Task: estimate the DFT (r2SCAN) result for Li2BeSiTe4 (I-4, #82) (remark: without LO-TO splitting).
Answer: highest Γ-point phonon frequency 435 cm-1